DFT results

At the LDA level, Pd4Ag5 intermetallic (space group No. 12) (+1.5% isotropic strain within the (001) plane) shows a DOS within ~0.2 eV of EF of 0.376 states/eV per atom.